Calculated properties

alpha-aluminium trifluoride, molybdenum substitutional on aluminum by DD-RSH-CAM => distance from the Mo atom to its nearest neighbour, F (charge 0) 1.98 Å, displacement of the Mo atom from the lattice site (charge 0) 0.01 Å, distance from the Mo atom to its nearest neighbour, F (charge -1) 2.06 Å, displacement of the Mo atom from the lattice site (charge -1) 0.01 Å
rutile MgF2 (P42/mnm), Mo on Mg's site by HSE06 => distance from the Mo atom to its nearest neighbour, F (charge +3) 1.83 Å, displacement of the Mo atom from the lattice site (charge +3) 0.00 Å, distance from the Mo atom to its nearest neighbour, F (charge +2) 1.93 Å, displacement of the Mo atom from the lattice site (charge +2) 0.01 Å, distance from the Mo atom to its nearest neighbour, F (charge +1) 2.03 Å, displacement of the Mo atom from the lattice site (charge +1) 0.01 Å
fluorite calcium difluoride, molybdenum interstitial by r2SCAN (remark: this charge state isn't settled) => distance from the Mo atom to its nearest neighbour, F (charge +5) 1.97 Å, distance from the Mo atom to its nearest neighbour, F (charge +4) 2.06 Å, distance from the Mo atom to its nearest neighbour, F (charge +3) 2.14 Å, distance from the Mo atom to its nearest neighbour, F (charge +2) 2.21 Å, distance from the Mo atom to its nearest neighbour, F (charge +1) 2.26 Å, distance from the Mo atom to its nearest neighbour, F (charge 0) 2.29 Å